Computed values

SnMn3 [P63/mmc], (0001)-oriented surface, d_slab = 6.4 Å by CHGNet 0.3.0 (machine-learned potential) => E_surf 1.13 J m-2
InAlO3 [R3c], (11-20) surface, 10.2 Å film by DFT-LDA => E_surf 1.61 J m-2
NbScSe2Te2 [Pmn21] by PBE+D3(BJ) => average volume per atom 25.4 Å³ per atom
GaAlPSb [R3m], (11-20) surface, 8.3 Å film by DFT (PBE) => ionization potential 5.01 eV
Heusler AlAu2Mn by DFT (PBE) => N(E) within ~0.2 eV of E_F 0.387 states/eV per atom, Fermi-surface average of v_F 8.177 10⁵ m/s, spin polarization near the Fermi level -27.47 %, largest single-site spin moment (m_max) 3.930 μB
AgCa [Cmcm], (010)-oriented surface, d_slab = 17.1 Å by PW91 (remark: doubtful: it includes the strain energy of another functional's geometry) => E_surf 0.55 J m-2
NbSiC2 [R3m], neutral point defect Va_Nb, 28-atom simulation cell, with respect to the elemental phases by DFT (PBE) => formation enthalpy 3.22 eV
HfSiC2 [R3m] by PET-MAD-S 1.6 (machine-learned potential) => C44 31.75 GPa, Hill-averaged Poisson ratio 0.325, speed of sound (longitudinal, polycrystalline) 5.747 km s⁻¹, polycrystalline shear wave velocity 2.927 km s⁻¹, Debye temperature Θ_D from the average sound velocity 414.2 K
ordered Cs0.5Rb0.5H [R-3m] by HSE06@PBE => calculated min. direct gap 3.483 eV
SnSTe [P3m1], point defect Ga_Sn (site 2 of 4), 25% Ga doping by r²SCAN+D3(BJ) => N(E) within ~0.4 eV of E_F 0.316 states/eV per atom
MnFeNi2 [I-4m2], (100) surface, 5.3 Å film by DFT (PBE) => N(E) within ~0.2 eV of E_F 1.028 states/eV per atom, spin polarization near the Fermi level -42.16 %, largest single-site spin moment (m_max) 3.806 μB
ordered In0.5Ga0.5P0.5As0.5 [P3m1], (11-20)-oriented surface, d_slab = 4.1 Å by PET-OMat-S (machine-learned potential) => E_surf 0.42 J m-2
ordered Ge0.5Sn0.25Si0.25O2 [P1] by DFT (PBEsol) => formation energy -1.88 eV/atom
GeSiAs2O [Cc] by DFT (PBEsol) => bulk modulus 30 GPa
MgAl2, (11-20) film, about 7 Å thick ({110} on the underlying cubic axes) by DFT-LDA => a-axis lattice constant 5.094 angstrom, lattice parameter b 7.091 angstrom, mean NN distance 2.786 angstrom, out-of-plane distance between the outermost atoms 6.115 angstrom
SnHfS4 [Pc], (010)-oriented surface, d_slab = 12.6 Å by AM05 (remark: doubtful: it includes the strain energy of another functional's geometry) => E_surf 0.45 J m-2
Bi3Pd2Pt [R-3c] by PET-OMAD-S (machine-learned potential) => bulk modulus 102 GPa
ordered In0.5Ga0.5As0.75Sb0.25 [Pm] by PET-MAD-S 1.6 (machine-learned potential) => bulk modulus 54 GPa
CsCl-type MgRh [Pm-3m], (110) surface, 6.5 Å film by DFT (PBEsol) => N(E) within ~0.2 eV of E_F 0.995 states/eV per atom
ordered Sr0.5Ca0.5Zn2P2 [C2/m] by r²SCAN+D3(BJ)-ATM => formation energy -0.85 eV/atom
WSeTe [R3m], 2D form, 1-layer slab by PBE+D3(BJ) => mean NN distance 2.606 angstrom, out-of-plane distance between the outermost atoms 3.513 angstrom, a-axis lattice constant 3.396 angstrom
ThCr2Si2-type Ni2BaAs2 by DFT (PBE) => average volume per atom 20.5 Å³ per atom
GaP [P3m1], point defect Ru_Ga, 1-in-18 replacement by r2SCAN meta-GGA (remark: doubtful) => energy of substitution 1.77 eV
NiSi2 [Fm-3m], (110)-oriented surface, d_slab = 9.5 Å by vdW-DF2 => E_vac − E_F 4.80 eV; vs measured: NiSi2 (Fm-3m): work function = 5.03 eV
AlIn2Sb3 [I-4m2] by DFT (PBEsol) => a-axis lattice constant 4.530 angstrom, unit cell dimension c 19.15 angstrom
zincblende AlAs, (110)-oriented surface, d_slab = 12.2 Å by HSE06@PBE => EA 4.02 eV; vs measured: AlAs (F-43m): electron affinity = 3.5 eV (approximate value)
ordered InTe0.25Se0.5S0.25 [Pm], 2D form, 1-layer slab by PBEsol+D3(BJ) (remark: doubtful) => ionization potential 5.84 eV
BC2N [P2221], neutral N vacancy, under -0.8% of biaxial strain in the (010) plane, 64-atom cell, from the pure elements by DFT (PBEsol) => formation enthalpy 4.94 eV
ordered Sn0.5Ge0.25Si0.25O2 [C2] by DFT (PBE) (remark: doubtful) => m_h* (harmonic average over directions) 3.945 m_e
AlBeB [F-43m] by DFT (PBEsol) => N(E) within ~0.2 eV of E_F 0.037 states/eV per atom
LiYS2 [R-3m] by HSE06 hybrid DFT => calculated widest gap in the density of states around E_F 2.904 eV, calculated HOMO-LUMO gap 2.904 eV
AlInMgO4 [R3m], (11-20)-oriented surface, d_slab = 6.6 Å by PBE+D3(BJ) (remark: doubtful: it includes the strain energy of another functional's geometry) => E_surf 1.54 J m-2